Computed values

Calculations on monoclinic silver lanthanum double tungstate (No. 12) with DFT (r2SCAN) yield a minimum tungsten–oxygen bond distance d_min of 1.77 Å, a minimum silver–oxygen bond distance d_min of 2.35 Å and a minimum lanthanum–oxygen bond distance d_min of 2.41 Å.